{"compound": "LaZn3Si", "space_group": "P4mm", "method": "hybrid DFT (HSE06)", "computed energy gap [eV]": 0.00}
{"compound": "Ag3VTe4", "space_group": "P-43m", "method": "DFT-PBEsol", "elastic stiffness constant C44 [GPa]": 6.69, "isotropic Poisson ratio (VRH)": 0.324, "polycrystalline longitudinal sound velocity [km s⁻¹]": 2.357, "transverse elastic wave velocity in the polycrystal [km s⁻¹]": 1.204, "Debye temperature from elastic constants [K]": 128.0}
{"compound": "MnCo4Ga3", "space_group": "R-3m", "method": "r²SCAN+rVV10", "volume per atom [Å^3/atom]": 11.5}
{"compound": "Hf3ZrS8", "space_group": "P2/m", "method": "DFT-PBEsol", "computed energy gap [eV]": 0.26}